Simulation summary

* rhombohedral In₃Mg₂ (space group R-3m), -1.5% isotropic strain within the (11-20) plane: optB88-vdW DOS within ~0.2 eV of EF 0.357 states/eV per atom
* Zr2VFe3 (space group R-3m), spins parallel: DFT (PBEsol) DOS within ~0.2 eV of EF 0.991 states/eV per atom, spin polarization ratio near the Fermi energy -24.53 %, maximum site-projected spin moment 0.842 μB